Calculated properties

InGaAl6Sb8 (space group Cm) by HSE06 hybrid DFT -> theoretical band gap 1.2 eV
KRbNaHoF6 (space group F-43m, no. 216) by HSE06 hybrid DFT -> theoretical band gap 7.3 eV
Hf2TaSe6 (space group R-3, no. 148), +1.6% (0001) biaxial strain by HSE06+D3(BJ) -> theoretical band gap 0.0 eV
Ti2Rh2In (space group P4/mbm, no. 127) by vdW-DF-cx -> theoretical band gap 0.0 eV
Hf2Sn3Te10 (space group P-3m1), +2% biaxial strain in the (0001) plane by HSE06+D3(BJ) -> theoretical band gap 0.0 eV
CAsF5N2OS2 (space group P21/c) by HISS -> theoretical band gap 4.4 eV
8H-SiC (space group P63mc), +1.8% shear strain between [11-20] and [1-100] by GW (G₀W₀@HSE06) -> theoretical band gap 2.6 eV [experiment: unstrained SiC (8H, P63mc): band gap 2.86 eV (indirect, exciton gap)]
Al5N3PAs (space group R3m) by DFT-LDA -> theoretical band gap 0.0 eV
Pb3MoO6 (space group C2/m, no. 12), -3% (001) biaxial strain by HSE06 hybrid DFT -> theoretical band gap 2.1 eV
C22H32S4 (space group P-1) by SCC-DFTB+LJ (tight binding) -> theoretical band gap 1.7 eV
AlO (space group Imm2, no. 44), using the GaO cell parameters by HSE12s -> theoretical band gap 3.3 eV
AgI4 (space group C2/m, no. 12) by LAK -> theoretical band gap 0.0 eV
Ge2H12B2N2 (space group P21/c, no. 14) by rVV10 -> theoretical band gap 3.8 eV
Fe2Rh8Zn2SnPb3 (space group I4/mmm) by HSE06 hybrid DFT -> theoretical band gap 0.0 eV
ordered CuBS1.5Se0.5 (space group Pc, no. 7), uniaxially strained by +3% along [100] by sX-LDA -> theoretical band gap 2.6 eV
HfPtGe (space group Pnma, no. 62) by vdW-DF3-opt1 -> theoretical band gap 0.0 eV